## Cd₂InO₅B [Pbam, No. 55]
r²SCAN results
formation energy from the elements: -1.83 eV/atom

## Mn5CdSb3 [P4/nmm]
r²SCAN results
formation energy from the elements: -0.13 eV/atom

## Re₂Cu₃O₉ [P1̄, No. 2]
r²SCAN results
formation energy from the elements: -1.31 eV/atom

## strontium tellurate [Pbcn, No. 60]
r²SCAN results
formation energy from the elements: -1.99 eV/atom

## Cr₈GaTe₁₆ [P4̄m2, No. 115]
r²SCAN+rVV10 results
formation energy from the elements: -0.38 eV/atom

## HgCd2F6 [P-3m1]
r²SCAN+rVV10 results
formation energy from the elements: -2.23 eV/atom

## CdMgCa₂As₂Te [R3m, No. 160]
r²SCAN+rVV10 results
formation energy from the elements: -1.22 eV/atom

## Mg16Hf15CoB64 [P6/mmm]
r²SCAN results
formation energy from the elements: -0.56 eV/atom

## Al₆IrRu₂Li₃ [P3̄m1, No. 164]
r²SCAN results
formation energy from the elements: -0.60 eV/atom

## WPtO₄ [P1̄, No. 2]
r²SCAN+U results
formation energy from the elements: -1.51 eV/atom

## BaNiAs2O7 [P21/c]
r²SCAN+U results
formation energy from the elements: -1.90 eV/atom

## Cu₂CaO₄ [I4₁/a, No. 88]
HSE06 results
formation energy from the elements: -1.24 eV/atom